Simulation summary

monoclinic HfO2 (space group P21/c), In on Hf's site next to N on O's site, in its lowest form at each charge by HSE06 (remark: not checked against measurements) -> ε(3+/4+) − Ev 0.73 eV, d(ET − EV)/dp, +4/+3 level -28 meV/GPa, ∂(E_CBM − ε(+4/+3))/∂P 28 meV/GPa
α-cristobalite SiO2(101) with 4.9 single silanols per nm², N atom (in C4H12NO3Si; bonded to H, C and Si; accepting an H bond from O, donating an H bond to O) of the adsorbed product of the step O-SiH2(NHtBu)* + O3 → O-SiH(NHtBu)(OOOH)* (earlier: SiH2(NHtBu)2 binds at O-H and loses NHtBu as tBuNH2), coverage 0.61 per nm² by r²SCAN ΔSCF on r²SCAN+rVV10 geometries (remark: not checked against measurements; the product may have lower forms) -> core-level N 1s binding-energy shift (relative to N bonded to H, C and Si in gaseous SiH2(NHtBu)2) 0.64 eV, initial-state part of the N 1s shift (relative to N bonded to H, C and Si in gaseous SiH2(NHtBu)2) 1.36 eV, final-state (screening) part of the N 1s shift (relative to N bonded to H, C and Si in gaseous SiH2(NHtBu)2) -0.72 eV
polar orthorhombic (Pca21) ZrO2 with Y on 12.5% of the cation sites and compensating vacancies on 3.12% of the O sites, polar-phase (111) in-plane lattice, ε∥ = 0%, this phase in its lowest-energy epitaxial orientation, single quasirandom Zr28Y4O62 supercell by r²SCAN+rVV10 (remark: not checked against measurements) -> computed band-gap energy (counting any defect levels) 3.9 eV
the gas-phase ligand exchange SiHI2CH3 + Al(CH3)3 → SiI2(CH3)2 + AlH(CH3)2 by r²SCAN-D4//ωB97X-D3(BJ) (remark: not checked against measurements) -> singlet TS enthalpy relative to isolated reactants (T = 298 K) 69.2 kJ mol⁻¹
Ga on Ta's site in amorphous Cu50Ta50, mean over sites by PBEsol on r²SCAN geometries (remark: not checked against measurements; a learned potential made the glass; only 2 sites gave a value) -> substitution energy relative to bulk Ga and bulk Ta -0.29 eV
thermal ALD of MoSi2 on Si-terminated hexagonal MoSi2(10-11) from Mo((CH3)3CN)2(N(CH3)2)2, then SiH3Cl, doses: 10 Pa for 2 s then 100 Pa for 10 s, with 5 s purges by a mean-field microkinetic model on optB88-vdW//rev-vdW-DF2 (worse than guessing on published processes) (remark: this model missed its lab check; growth from the precursor alone may be false; the model has no sink for the precursor's carbon, so any that stays limits growth; some by-products' volatility is assumed; saturation is unsure, as dense layers rebuild the surface; no growth of MoSi2, with solid Si3N4 favoured; that may be false, as this functional puts deposition too far uphill; not yet steady) -> net Mo atom uptake per ALD cycle at 200 °C 0.14 atoms/nm², net Si atom uptake per ALD cycle at 200 °C 0.28 atoms/nm², net Mo atom uptake per ALD cycle at 300 °C 0.0075 atoms/nm², net Si atom uptake per ALD cycle at 300 °C 0.015 atoms/nm²
amorphous GeSe2, reaction Se-Se + H2 → Se-H + H-Se of one molecule with one Se-Se bond, at one 2.31 Å bond picked for a low transition state and for a low product, with the attacked Se bonded to 1 Se and 1 Ge, and the leaving Se to 1 Se and 1 Ge at an angle of 100° to the bond by PBE0-D3(BJ) on r²SCAN+rVV10 geometries (remark: the same calculation in r2SCAN+rVV10 missed its lab check on reaction energies; a learned potential made the glass) -> E(product) − E(empty glass) − E(free molecule) -0.41 eV
binding of C2H5NO2 to [B(C2H4NO2)(OH)2] in water to give [B(C2H4NO2)(C2H5NO2)(OH)2], ligand, in any protonation state: glycinate by ωB97M-V/SMD//B3LYP-D4 with 12 explicit outer waters (remark: not checked against measurements, and ωB97M-V/SMD's mean absolute error on binding constants is 2.5 log units) -> log K at 25 °C -1.8, standard Gibbs free energy change for the reaction at 25 °C 10.1 kJ mol⁻¹